Simulation summary

orthorhombic LuScAl2O6 (lutetium scandium aluminum oxide) (Imm2, no. 44)
functional: SevenNet-l3i5 (machine-learned potential)
lowest optical phonon at the zone centre (negative if imaginary): 11.76 cm⁻¹

rhombohedral MgZnSe2 (magnesium zinc selenide) (R-3m, no. 166)
functional: GGA-PBEsol
lowest optical phonon at the zone centre (negative if imaginary): 64.76 cm⁻¹

Ag2CaO2 (C2/c)
functional: MACE-MPA-0 (machine-learned potential)
lowest optical phonon at the zone centre (negative if imaginary): 40.14 cm⁻¹

tetragonal Cd5Se4Te (I-4m2, no. 119)
functional: GGA-PBEsol
lowest optical phonon at the zone centre (negative if imaginary): 30.31 cm⁻¹